HSE06 run on 4H-SiC, As(Si)-S(C) complex (remark: shallow levels aren't counted) finished: most positive stable net charge = 3 e, lowest stable charge state = 1 e
r²SCAN with HSE06 band edges run on K2LiAlH6 (#166), V(K), 6c (0, 0, 0.29) (remark: further charges may be stable) finished: (0/-1) CTL above the VBM = 0.61 eV, (0/-1) CTL below the CBM = 3.08 eV
r²SCAN with HSE06 band edges run on kyanite-type Al2GeO5, V(Al), Wyckoff position 2i (0.04, 0.32, 0.3) (remark: further charges may be stable) finished: emission linewidth at 300 K for electron capture by the -2 charge state = 0.79 eV
r2SCAN run on RbSbBrF3 (010) surface (#2), terminated by F over Rb finished: mean tensile surface stress (τ11 + τ22)/2 = 0.1 N/m
HSE06 run on K6Si2OS6 (11-1) surface (#14), terminated by a half-occupied layer of K over K, a half-occupied layer of K and S, from the bulk band edges finished: electron affinity = -0.19 eV
r²SCAN+rVV10 run on Sm(IO3)3·2H2O (P-1), (010) surface, ending in half a plane of O over half a plane of H, O, 2 H, half a plane of O and IO, from the bulk band edges (remark: 4f levels left out) finished: electron affinity = 3.87 eV
r2SCAN run on o-Mo9Se11 (010) surface, terminated by Se over 2 Se finished: work function Φ = 5.39 eV
HSE06 run on AsP (#12), C(P) finished: (+1/0) CTL above the VBM = 0.22 eV, (+1/0) CTL below the CBM = 0.04 eV
HSE06 run on cubic Y2O3 (Ia-3), vacancy of O next to a vacancy of O finished: total magnetic moment in charge state +4 = 0 μB, total magnetic moment in charge state +3 = 1 μB, total magnetic moment in charge state +2 = 0 μB, total magnetic moment in charge state +1 = 1 μB, total magnetic moment in charge state 0 = 0 μB, total magnetic moment in charge state -1 = 1 μB
r2SCAN run on orthorhombic CaTiO3 (Pnma), (100) surface, ending in 2 O over Ca finished: surface relaxation Δz of the outer O atoms (relative to the slab center, outward positive) = -0.21 Å
r²SCAN with HSE06 band edges run on AgZn2InS4 (I-42m), N on S's site finished: emission linewidth at 300 K for electron capture by the 0 charge state = 0.25 eV
r2SCAN run on Cr0.25Ti0.75N (#225), substitutionally disordered alloy finished: mixing energy per atom (ΔE_mix) = 36.1 meV atom⁻¹, Ω (regular solution model) = 0.385 eV per shared site, D_calc = 5.59 g cm⁻³, excess volume relative to Vegard's law = 0.3 %